DFT results

K₂Zn(H₂P₂O₇)₂·2H₂O (space group P1̄), n-type conduction; HSE06 with spin–orbit coupling; Seebeck coefficient α for a doping density of 1e+18/cm³ at 600 K -497 μV K⁻¹; Seebeck coefficient α for a doping density of 1e+19/cm³ at 600 K -302 μV K⁻¹; Seebeck coefficient α for a doping density of 1e+20/cm³ at 600 K -127 μV K⁻¹
BaAlGeF (space group P4/nmm), free holes; HSE06 with spin–orbit coupling; Seebeck coefficient α for a doping density of 1e+18/cm³ at 600 K 35 μV K⁻¹; Seebeck coefficient α for a doping density of 1e+19/cm³ at 600 K 35 μV K⁻¹; Seebeck coefficient α for a doping density of 1e+20/cm³ at 600 K 44 μV K⁻¹; Seebeck coefficient α for a doping density of 1e+21/cm³ at 600 K 31 μV K⁻¹
Sr₃ZnTa₂O₉ (space group P3̄m1), n-type conduction; r²SCAN with spin–orbit coupling; Seebeck coefficient α for a doping density of 1e+18/cm³ at 600 K -597 μV K⁻¹; Seebeck coefficient α for a doping density of 1e+19/cm³ at 600 K -401 μV K⁻¹; Seebeck coefficient α for a doping density of 1e+20/cm³ at 600 K -223 μV K⁻¹; Seebeck coefficient α for a doping density of 1e+21/cm³ at 600 K -114 μV K⁻¹
InAlN2 (space group I-42d), electrons; HSE06 with spin–orbit coupling; Seebeck coefficient α for a doping density of 1e+18/cm³ at 600 K -391 μV K⁻¹; Seebeck coefficient α for a doping density of 1e+19/cm³ at 600 K -203 μV K⁻¹; Seebeck coefficient α for a doping density of 1e+20/cm³ at 600 K -66 μV K⁻¹
GaZr2(PO4)3 (space group R-3c), holes; r²SCAN with spin–orbit coupling (remark: The holes are so heavy that they may hop rather than move in bands, which the calculation assumes); Seebeck coefficient α for a doping density of 1e+18/cm³ at 600 K 758 μV K⁻¹; Seebeck coefficient α for a doping density of 1e+19/cm³ at 600 K 560 μV K⁻¹; Seebeck coefficient α for a doping density of 1e+20/cm³ at 600 K 361 μV K⁻¹; Seebeck coefficient α for a doping density of 1e+21/cm³ at 600 K 156 μV K⁻¹
MgGa₂TiO₆ (space group R3), free holes; HSE06 with spin–orbit coupling; Seebeck coefficient α for a doping density of 1e+18/cm³ at 600 K 840 μV K⁻¹; Seebeck coefficient α for a doping density of 1e+19/cm³ at 600 K 642 μV K⁻¹; Seebeck coefficient α for a doping density of 1e+20/cm³ at 600 K 444 μV K⁻¹; Seebeck coefficient α for a doping density of 1e+21/cm³ at 600 K 254 μV K⁻¹
Al₂O₃ (space group Pbcn), free holes; r²SCAN with spin–orbit coupling; Seebeck coefficient α for a doping density of 1e+18/cm³ at 600 K 812 μV K⁻¹; Seebeck coefficient α for a doping density of 1e+19/cm³ at 600 K 614 μV K⁻¹; Seebeck coefficient α for a doping density of 1e+20/cm³ at 600 K 418 μV K⁻¹; Seebeck coefficient α for a doping density of 1e+21/cm³ at 600 K 241 μV K⁻¹
Ba3CaSe4 (space group Cmmm), electrons; HSE06 with spin–orbit coupling; Seebeck coefficient α for a doping density of 1e+18/cm³ at 600 K -577 μV K⁻¹; Seebeck coefficient α for a doping density of 1e+19/cm³ at 600 K -381 μV K⁻¹; Seebeck coefficient α for a doping density of 1e+20/cm³ at 600 K -196 μV K⁻¹; Seebeck coefficient α for a doping density of 1e+21/cm³ at 600 K -62 μV K⁻¹
8H-ZnS, free holes; r²SCAN with spin–orbit coupling; Seebeck coefficient α for a doping density of 1e+18/cm³ at 600 K 667 μV K⁻¹; Seebeck coefficient α for a doping density of 1e+19/cm³ at 600 K 470 μV K⁻¹; Seebeck coefficient α for a doping density of 1e+20/cm³ at 600 K 277 μV K⁻¹
Na₂LiAlP₂ (space group Cmce), free holes; r²SCAN with spin–orbit coupling; Seebeck coefficient α for a doping density of 1e+18/cm³ at 600 K 723 μV K⁻¹; Seebeck coefficient α for a doping density of 1e+19/cm³ at 600 K 524 μV K⁻¹; Seebeck coefficient α for a doping density of 1e+20/cm³ at 600 K 327 μV K⁻¹; Seebeck coefficient α for a doping density of 1e+21/cm³ at 600 K 138 μV K⁻¹
Ba₂Lu₂O₅ (space group Ima2), free holes; r²SCAN with spin–orbit coupling; Seebeck coefficient α for a doping density of 1e+18/cm³ at 600 K 674 μV K⁻¹; Seebeck coefficient α for a doping density of 1e+19/cm³ at 600 K 476 μV K⁻¹; Seebeck coefficient α for a doping density of 1e+20/cm³ at 600 K 282 μV K⁻¹; Seebeck coefficient α for a doping density of 1e+21/cm³ at 600 K 126 μV K⁻¹
CsBiO₂ (space group C2/c), free holes; r²SCAN with spin–orbit coupling; Seebeck coefficient α for a doping density of 1e+18/cm³ at 600 K 767 μV K⁻¹; Seebeck coefficient α for a doping density of 1e+19/cm³ at 600 K 569 μV K⁻¹; Seebeck coefficient α for a doping density of 1e+20/cm³ at 600 K 371 μV K⁻¹; Seebeck coefficient α for a doping density of 1e+21/cm³ at 600 K 174 μV K⁻¹
BiAlS₃ (space group P2₁/c), n-type conduction; HSE06 with spin–orbit coupling; Seebeck coefficient α for a doping density of 1e+18/cm³ at 600 K -717 μV K⁻¹; Seebeck coefficient α for a doping density of 1e+19/cm³ at 600 K -518 μV K⁻¹; Seebeck coefficient α for a doping density of 1e+20/cm³ at 600 K -320 μV K⁻¹; Seebeck coefficient α for a doping density of 1e+21/cm³ at 600 K -125 μV K⁻¹
TlTbS₂ (space group R3̄m), n-type conduction; r²SCAN with spin–orbit coupling; Seebeck coefficient α for a doping density of 1e+18/cm³ at 600 K -727 μV K⁻¹; Seebeck coefficient α for a doping density of 1e+19/cm³ at 600 K -529 μV K⁻¹; Seebeck coefficient α for a doping density of 1e+20/cm³ at 600 K -332 μV K⁻¹; Seebeck coefficient α for a doping density of 1e+21/cm³ at 600 K -154 μV K⁻¹
AgCN₄H₄ (space group P1̄), free holes; HSE06 with spin–orbit coupling; Seebeck coefficient α for a doping density of 1e+18/cm³ at 600 K 668 μV K⁻¹; Seebeck coefficient α for a doping density of 1e+19/cm³ at 600 K 470 μV K⁻¹; Seebeck coefficient α for a doping density of 1e+20/cm³ at 600 K 273 μV K⁻¹; Seebeck coefficient α for a doping density of 1e+21/cm³ at 600 K 97 μV K⁻¹
SnSe₂ (space group R3̄m), free holes; HSE06 with spin–orbit coupling; Seebeck coefficient α for a doping density of 1e+18/cm³ at 600 K 787 μV K⁻¹; Seebeck coefficient α for a doping density of 1e+19/cm³ at 600 K 591 μV K⁻¹; Seebeck coefficient α for a doping density of 1e+20/cm³ at 600 K 393 μV K⁻¹; Seebeck coefficient α for a doping density of 1e+21/cm³ at 600 K 197 μV K⁻¹